DFT results

Q: What does ωB97M-V//r²SCAN+rVV10 give for Pt(MeCp)Me3 adsorbed on bare InP(110) (coverage 0.68 per nm², intact) (remark: the same calculation in r2SCAN+rVV10 missed its lab check; partly dissociated, with a bond stretched by over 18%)?
A: The adsorption energy (negative if bound) is -1.20 eV.

Q: What does r²SCAN+rVV10//rev-vdW-DF2 give for BH3 on Rh(111) with 23.8 preadsorbed B atoms per nm² (1.01 nm² cell) (remark: the same calculation in rev-vdW-DF2 missed its lab check on clean surfaces; the surface itself rearranges; the layer rearranges into a lower form than its reference; an adsorbed state may be short-lived; the layer has a lower arrangement that the search missed; the slab's lower magnetic state isn't used)?
A: The adsorption energy (negative if bound) is -2.26 eV and the change in adsorption energy from the clean surface (positive if weaker) is 0.78 eV.

Q: What does rev-vdW-DF2//r²SCAN+rVV10 give for atomic Cl adsorbed on amorphous Si3N4 with 4.3 F and 4.3 NH per nm² (coverage 0.86 per nm²) (remark: not checked against measurements; one small patch, and a learned potential made the glass; the surface is metastable, as it has a lower form; a bond of the surface opens)?
A: The adsorption energy (negative if bound) is -2.28 eV and the adsorption energy (against half a free Cl2 molecule) is -0.86 eV.

Q: What does RPBE-D3//r²SCAN+rVV10 give for atomic O adsorbed on a-Ta2O5 with 4.7 OH nm⁻² (coverage 0.79 per nm²) (remark: not checked against measurements; one small patch, and a learned potential made the glass; the surface is metastable, as it has a lower form; a bond of the surface opens)?
A: The adsorption energy (negative if bound) is -2.19 eV and the adsorption energy (against half a free O2 molecule) is 0.70 eV.

Task: estimate the ωB97M-V//r²SCAN+rVV10 result for AlCl3 adsorbed on the amorphous HfO2 surface carrying 6.7 OH per square nanometre (coverage 0.84 per nm², intact) (remark: not checked against measurements; one small patch, and a learned potential made the glass; counts from the monomer, though the vapour can be largely dimers; a bond of the surface opens).
Answer: adsorption energy (negative if bound) -2.90 eV

Task: estimate the optB88-vdW//rev-vdW-DF2 result for adsorbed SiBrCl3 on the silicon-terminated (210) surface of HfSi (indexed with b < c < a) (remark: the same calculation in rev-vdW-DF2 missed its lab check).
Answer: adsorption energy (negative if bound) -0.84 eV and formation energy (against HCl(g), SiH4(g), HBr(g) and H2(g)) -4.05 eV

Q: What does r²SCAN+rVV10 give for the C2H4/C54-TiSi2(001) adsorption system with a bare substrate (coverage 0.64 per nm², intact) (remark: not checked against measurements; the thin slab distorts; the surface is metastable, as it has a lower form)?
A: The adsorption energy (negative if bound) is -1.64 eV.

Q: What does RPBE-D3//r²SCAN+rVV10 give for XeF2 on clean anatase TiO2(101) (coverage 0.86 per nm², intact) (remark: not checked against measurements; at best metastable, as a reacted form is lower in r2SCAN+rVV10)?
A: The adsorption energy (negative if bound) is -0.56 eV.

Q: What does r²SCAN+rVV10 give for EtNH2 adsorbed on bare Si(100), with buckled dimers (p(2×2)) (coverage 0.85 per nm², intact) (remark: this method missed its lab check)?
A: The adsorption energy (negative if bound) is -2.01 eV.

Task: estimate the ωB97M-V//r²SCAN+rVV10 result for BuPO3H2 adsorbed on α-cristobalite SiO2(101) with 2.4 OSiMe3 and 2.4 OH per nm² (coverage 0.61 per nm², intact) (remark: not checked against measurements; distant slab atoms move, so it may depend on the cell's size; one of several forms of this termination).
Answer: adsorption energy (negative if bound) -1.32 eV

Q: What does r²SCAN+rVV10//rev-vdW-DF2 give for CO on the (0001) surface of cobalt (remark: the same calculation in rev-vdW-DF2 missed its lab check)?
A: The adsorption energy (negative if bound) is -1.69 eV and the formation energy (against CH4(g), H2O(g) and H2(g)) is 1.38 eV.

Task: estimate the r²SCAN+rVV10//rev-vdW-DF2 result for MoF6* on Si-terminated tetragonal MoSi2(112) precovered with 16.9 Si*/nm² (1.24 nm² cell) (remark: the same calculation in rev-vdW-DF2 missed its lab check on clean surfaces; the layer rearranges into a lower form than its reference; the layer has a lower arrangement that the search missed).
Answer: adsorption energy (negative if bound) -2.85 eV

Q: What does rev-vdW-DF2//r²SCAN+rVV10 give for H2O adsorbed on α-Al2O3(0001) fluorinated to 5.1 terminal (μ1) F and 5.1 bridging F per nm² (coverage 0.73 per nm², intact) (remark: not checked against measurements; a bond of the surface opens)?
A: The adsorption energy (negative if bound) is -1.27 eV.

Task: estimate the ωB97M-V//r²SCAN+rVV10 result for adsorbed HCl on the hydroxylated (001) surface of monoclinic ZrO2, with 7.5 bridging OH groups per nm² (coverage 0.93 per nm², intact) (remark: not checked against measurements; at best metastable, as a reacted form is lower in r2SCAN+rVV10).
Answer: adsorption energy (negative if bound) -0.35 eV

Q: What does optB88-vdW//rev-vdW-DF2 give for adsorbed Co(CH2CHCH2)(CO)3 on CoAl(110) (mixed Al/Co termination, CH3 precoverage 6.3 nm⁻²) (1.6 nm² cell) (remark: the same calculation in rev-vdW-DF2 missed its lab check on clean surfaces; the program warned about an electronic state)?
A: The adsorption energy (negative if bound) is -0.60 eV.

Task: estimate the rev-vdW-DF2//r²SCAN+rVV10 result for MoF6 on H-terminated Si0.5Ge0.5(100)-(2×1), with one H per dimer atom (coverage 0.82 per nm², intact) (remark: not checked against measurements; the gap nearly closes, so it's sensitive to the cell and method; one random arrangement of the alloy; at best metastable, as a reacted form is lower in r2SCAN+rVV10).
Answer: adsorption energy (negative if bound) -0.59 eV

Q: What does rev-vdW-DF2 give for Co(acac)2 adsorbed on Si-terminated CoSi2(111) precovered with 16.1 Si per nm² (1.49 nm² cell, acac: acetylacetonate) (remark: this method missed its lab check on clean surfaces)?
A: The adsorption energy (negative if bound) is -1.97 eV and the change in adsorption energy from the clean surface (positive if weaker) is 0.01 eV.

Task: estimate the HSE06-D3//r²SCAN+rVV10 result for 1,2,4-triazole adsorbed on bare α-MoO3(010) (coverage 0.77 per nm², intact).
Answer: adsorption energy (negative if bound) -0.36 eV

Task: estimate the ωB97M-V//r²SCAN+rVV10 result for HBr adsorbed on a free monolayer of MoS2 (coverage 0.72 per nm², intact) (remark: not checked against measurements).
Answer: adsorption energy (negative if bound) -0.18 eV

Q: What does vdW-DF2 give for BF3 on a (2×2)-O overlayer at hcp hollows on Ru(0001), θ_O = 1/4 ML (coverage 0.99 per nm², intact) (remark: not checked against measurements)?
A: The adsorption energy (negative if bound) is -0.34 eV.

Q: What does rev-vdW-DF2 give for CO on an otherwise clean Mo(110) surface (coverage 0.89 per nm², intact) (remark: the same calculation in r2SCAN+rVV10 missed its lab check)?
A: The adsorption energy (negative if bound) is -1.97 eV.

Task: estimate the r²SCAN+rVV10//rev-vdW-DF2 result for adsorbed SiCl3CH3 on the silicon-terminated (210) surface of TiSi (indexed with b < c < a) (remark: the same calculation in rev-vdW-DF2 missed its lab check).
Answer: adsorption energy (negative if bound) -0.64 eV and formation energy (against CH4(g), SiH4(g), HCl(g) and H2(g)) -3.13 eV

Q: What does r²SCAN+rVV10//rev-vdW-DF2 give for Zn(C2H5)Cl adsorbed on Ir(111) (remark: the same calculation in rev-vdW-DF2 missed its lab check; a bond is so stretched that an adsorbate may be little more than its pieces; some starts fell apart, so it may be short-lived)?
A: The adsorption energy (negative if bound) is -1.94 eV and the formation energy (against Zn(s), CH4(g), HCl(g) and H2(g)) is -0.41 eV.

Q: What does HSE06-D3//r²SCAN+rVV10 give for HNMe2 adsorbed on Ge(100)-(2×1), with one H on each dimer atom (coverage 0.78 per nm², intact) (remark: not checked against measurements)?
A: The adsorption energy (negative if bound) is -0.34 eV.

Task: estimate the r²SCAN+rVV10 result for TiCl4 adsorbed on bare monoclinic WO3(001) (coverage 0.92 per nm², intact) (remark: not checked against measurements).
Answer: adsorption energy (negative if bound) -1.15 eV

Q: What does r²SCAN+rVV10 give for SiMe2Cl2 adsorbed on bare NiAl(110) (coverage 1.08 per nm², intact) (remark: this method missed its lab check; at best metastable, as a reacted form is lower in r2SCAN+rVV10)?
A: The adsorption energy (negative if bound) is -0.43 eV.

Task: estimate the optB88-vdW//rev-vdW-DF2 result for SiH3CH3 adsorbed on Si-terminated NiSi2(111) (remark: the same calculation in rev-vdW-DF2 missed its lab check).
Answer: adsorption energy (negative if bound) -0.35 eV and formation energy (against CH4(g), SiH4(g) and H2(g)) -0.10 eV

Task: estimate the RPBE//rev-vdW-DF2 result for N2 on the Ni/Si-terminated NiSi(010) surface (b < a < c setting) (remark: the same calculation in rev-vdW-DF2 missed its lab check).
Answer: adsorption energy (negative if bound) 0.04 eV and formation energy (against NH3(g) and H2(g)) 1.65 eV

Q: What does optB88-vdW//rev-vdW-DF2 give for cyclo[CH(SiH3)CHCHCHCH] adsorbed on the mixed Ru/Si-terminated (110) surface of CsCl-type RuSi (remark: the same calculation in rev-vdW-DF2 missed its lab check)?
A: The adsorption energy (negative if bound) is -2.14 eV and the formation energy (against SiH4(g), CH4(g) and H2(g)) is 3.83 eV.

Task: estimate the RPBE//rev-vdW-DF2 result for adsorbed Al(Me-amd)(C2H5)2 on Al3Sc(111) with Al/Sc termination (Me-amd: N,N'-dimethylacetamidinate) (remark: the same calculation in rev-vdW-DF2 missed its lab check).
Answer: adsorption energy (negative if bound) 0.47 eV and formation energy (against Al(s), CH4(g), NH3(g) and H2(g)) 8.03 eV

Task: estimate the RPBE//rev-vdW-DF2 result for SiH2I2 adsorbed on Si-terminated PtSi(011) (axes b < a < c) precovered with 3.8 CH2CHCH2 per nm² (1.58 nm² cell) (remark: the same calculation in rev-vdW-DF2 missed its lab check on clean surfaces).
Answer: adsorption energy (negative if bound) 0.52 eV

Task: estimate the r²SCAN+rVV10//rev-vdW-DF2 result for Al(N(CH3)2)2Cl/Al3Ta(110) (Al-terminated) (remark: the same calculation in rev-vdW-DF2 missed its lab check).
Answer: adsorption energy (negative if bound) -3.32 eV and formation energy (against Al(s), CH4(g), NH3(g), HCl(g) and H2(g)) -0.68 eV